Computed values

formula	space group	functional	result
YCuNiS4	Pc	r²SCAN+rVV10	largest atomic moment 1.27 μB; magnetisation 0.00 T; lead of parallel spins over the best other order -82 meV per magnetic atom
Cu2OF2	Fddd	r²SCAN+U+rVV10	shear modulus 16 GPa; Young's modulus 42 GPa